Calculated properties

SrMg$_{3}$La$_{2}$ (110) (P4/mmm, no. 123), 5.6-Å-thick slab by v2-sregTM → work function 3.2 eV
YSc$_{2}$Cu (110) (Cmcm, no. 63), 8.5-Å-thick slab by HSE → work function 3.4 eV